PW6B95-D3(BJ)//ωB97X-D3(BJ) gives the vapor-phase ligand metathesis of InF3 with BCl3 giving InClF2 and BCl2F (remark: not checked against measurements) a Δ$_{r}$H(298 K) of -123.4 kJ mol⁻¹.

PBE0-D3(BJ)//ωB97X-D3(BJ) predicts that the gas-phase reaction of IrH(PF$_{3}$)$_{3}$ with H$_{2}$O giving the oxidative-addition product IrH$_{2}$(OH)(PF$_{3}$)$_{3}$ (remark: the same calculation in ωB97M-V missed its lab check on transition metals' reaction enthalpies) has a Δ$_{r}$H(298 K) of -15.1 kJ mol⁻¹.

PBE0-D3(BJ)//ωB97X-D3(BJ) predicts that the gas-phase protolysis MoOCl2F2 + HF → MoOClF3 + HCl (remark: the same calculation in ωB97M-V missed its lab check on transition metals' reaction enthalpies) has a Δ$_{r}$H(298 K) of -10.9 kJ mol⁻¹.

PBE0-D3(BJ)//ωB97X-D3(BJ) gives the formation of Ru(SiF3)F4 from RuF5 and SiF2 via gas-phase insertion (remark: the same calculation in ωB97M-V missed its lab check on transition metals' reaction enthalpies; a species has a lower, rearranged form) a Δ$_{r}$H(298 K) of -412.4 kJ mol⁻¹.

CCSD(T)//ωB97X-D3(BJ) gives the homogeneous gas-phase protolytic reaction between Si(OCH$_{3}$)$_{4}$ and HCl producing SiCl(OCH$_{3}$)$_{3}$ and CH$_{3}$OH a Δ$_{r}$H(298 K) of 14.6 kJ mol⁻¹.

ωB97M-V//ωB97X-D3(BJ) predicts that the homogeneous gas-phase protolytic reaction between Ni(CH$_{2}$CHCH$_{2}$)$_{2}$ and CH$_{3}$CH$_{2}$OH producing Ni(CH$_{2}$CHCH$_{2}$)(CH$_{3}$CH$_{2}$O) and CH$_{3}$CHCH$_{2}$ (remark: this method missed its lab check on transition metals' reaction enthalpies) has a Δ$_{r}$H(298 K) of 62.0 kJ mol⁻¹, a molar Gibbs energy change on reaction at 100 °C and a pressure of 1 bar of 51.0 kJ mol⁻¹, a molar Gibbs energy change on reaction at 200 °C and a pressure of 1 bar of 49.1 kJ mol⁻¹, a molar Gibbs energy change on reaction at 300 °C and a pressure of 1 bar of 47.4 kJ mol⁻¹ and a molar Gibbs energy change on reaction at 400 °C and a pressure of 1 bar of 46.0 kJ mol⁻¹.

ωB97M-V//ωB97X-D3(BJ) gives the homogeneous gas-phase protolytic reaction between ZrCl$_{4}$ and CH$_{3}$SH producing Zr(CH$_{3}$S)Cl$_{3}$ and HCl (remark: this method missed its lab check on transition metals' reaction enthalpies) a Δ$_{r}$H(298 K) of 61.5 kJ mol⁻¹, a molar Gibbs energy change on reaction at 100 °C and a pressure of 1 bar of 64.0 kJ mol⁻¹, a molar Gibbs energy change on reaction at 200 °C and a pressure of 1 bar of 64.9 kJ mol⁻¹, a molar Gibbs energy change on reaction at 300 °C and a pressure of 1 bar of 65.7 kJ mol⁻¹ and a molar Gibbs energy change on reaction at 400 °C and a pressure of 1 bar of 66.4 kJ mol⁻¹.

PBE0-D3(BJ)//ωB97X-D3(BJ) predicts that the gas-phase ligand exchange Ir(Me-amd)(CO)2 + Al(CH3)3 → Ir(CH3)(CO)2 + Al(Me-amd)(CH3)2 (Me-amd: N,N'-dimethylacetamidinate) (remark: not checked against measurements) has a Δ$_{r}$H(298 K) of 29.1 kJ mol⁻¹.

PW6B95-D3(BJ)//ωB97X-D3(BJ) predicts that the homogeneous gas-phase protolytic reaction between HfH$_{3}$F and H$_{2}$ producing HfH$_{4}$ and HF (remark: the same calculation in ωB97M-V missed its lab check on transition metals' reaction enthalpies) has a Δ$_{r}$H(298 K) of 243.5 kJ mol⁻¹.

CCSD(T)//ωB97X-D3(BJ) gives the homogeneous gas-phase protolytic reaction between Ta(OH)$_{3}$Br$_{2}$ and H$_{2}$O producing Ta(OH)$_{4}$Br and HBr (remark: the same calculation in ωB97M-V missed its lab check on transition metals' reaction enthalpies) a Δ$_{r}$H(298 K) of 7.3 kJ mol⁻¹.

ωB97M-V//ωB97X-D3(BJ) gives the gas-phase proton-transfer reaction Al(C2H5)Cl2 + HCl → AlCl3 + C2H6 a Δ$_{r}$H(298 K) of -144.3 kJ mol⁻¹, a molar Gibbs energy change on reaction at 100 °C and a pressure of 1 bar of -140.0 kJ mol⁻¹, a molar Gibbs energy change on reaction at 200 °C and a pressure of 1 bar of -139.1 kJ mol⁻¹, a molar Gibbs energy change on reaction at 300 °C and a pressure of 1 bar of -138.1 kJ mol⁻¹ and a molar Gibbs energy change on reaction at 400 °C and a pressure of 1 bar of -137.0 kJ mol⁻¹.

ωB97M-V//ωB97X-D3(BJ) predicts that the homogeneous gas-phase protolytic reaction between Ta(CH$_{3}$O)$_{3}$(NH$_{2}$)$_{2}$ and NH$_{3}$ producing Ta(CH$_{3}$O)$_{2}$(NH$_{2}$)$_{3}$ and CH$_{3}$OH (remark: this method missed its lab check on transition metals' reaction enthalpies) has a Δ$_{r}$H(298 K) of 56.0 kJ mol⁻¹, a molar Gibbs energy change on reaction at 100 °C and a pressure of 1 bar of 49.8 kJ mol⁻¹, a molar Gibbs energy change on reaction at 200 °C and a pressure of 1 bar of 47.3 kJ mol⁻¹, a molar Gibbs energy change on reaction at 300 °C and a pressure of 1 bar of 44.6 kJ mol⁻¹ and a molar Gibbs energy change on reaction at 400 °C and a pressure of 1 bar of 41.7 kJ mol⁻¹.